First-principles data

| compound | symmetry | method | lattice parameter along the a axis [Å] | lattice constant c [Å] | D_calc [g cm⁻³] | mean NN distance [Å] |
|---|---|---|---|---|---|---|
| Mg2CdZn2O5 | R3m, No. 160 | DFT (PBEsol) | 3.281 | 40.70 | 4.881 | 1.984 |